Calculations on the (101) surface plane of tetragonal Mn4Cr3 in I4/mmm, #139 (8.2 Å film) with rev-vdW-DF2 (remark: doubtful: it includes the strain energy of another functional's geometry) yield a surface energy of 3.49 J/m².

With DFT-PBEsol, we obtain for the (11-20) surface plane of rhombohedral AlScY2O6 in R-3, #148 (10.9 Å film) a surface energy of 1.23 J/m².